Formula  Symmetry  System  Theory  Remark  Result
Co₄Cu₅Ni  P2/m, #10  uniaxial [100] strain of -0.8%  PET-OMat-S (machine-learned potential)  -  atomic volume 11.3 Å3/atom
ordered Cd₀.₂₅Hg₀.₇₅S  R3m, #160  -  PBEsol+D3(BJ)  -  atomic volume 24.8 Å3/atom
CoPdGe2Si2  R-3m  -  MACE-MPA-0 (machine-learned potential)  -  B0 127 GPa
Ni₇Si  P-6m2, #187  -  DFT-r2SCAN  doubtful  C44 62.80 GPa; orbital part of the moment on the most strongly magnetic element 0.037 μB; VRH Poisson's ratio 0.327; polycrystalline longitudinal elastic wave velocity vl 6.233 km s⁻¹; transverse sound velocity vt of the polycrystalline aggregate 3.159 km s⁻¹; ΘD (elastic) 481.5 K
NaAgZnSnS4  I-4  +3% biaxial strain in the (100) plane  DFT-r2SCAN  -  calculated Eg 1.26 eV
L12 VCo₃  -  biaxial ε∥ = +2%, (111) plane  DFT-PBEsol  -  N(E) within ~0.2 eV of EF 0.924 states/eV per atom; Fermi velocity averaged over the Fermi surface 2.611 10⁵ m/s; strain energy per atom 15.41 meV/atom; mean in-plane stress σ∥ (positive = tensile) 11.53 GPa
CrRuIrGa  R3m, #160  -  PET-OMat-S (machine-learned potential)  -  C44 98.68 GPa; VRH Poisson's ratio 0.296; polycrystalline longitudinal elastic wave velocity vl 5.520 km s⁻¹; transverse sound velocity vt of the polycrystalline aggregate 2.973 km s⁻¹; ΘD (elastic) 411.9 K
SnSi3O8  C2  -  DFT-HSE06  -  crystallographic density Dx 2.763 g/cm^3; average nearest-neighbor distance ⟨dNN⟩ 1.639 angstrom; cell parameter a 7.278 angstrom; lattice parameter b 7.463 angstrom; unit-cell edge length c 7.324 angstrom; angle between the a and c axes of the conventional cell 90.17 degrees